Simulation summary

| crystal | space group | case | theory | result |
|---|---|---|---|---|
| In8TeSeS2 | No. 25 | (2,2) superlattice | HSE06 hybrid DFT | volume 27.2 Å³/atom |
| In2Mg4Rh3Pt3 | No. 123 | (1,1) superlattice | HSE12 | theoretical band gap 0.00 eV |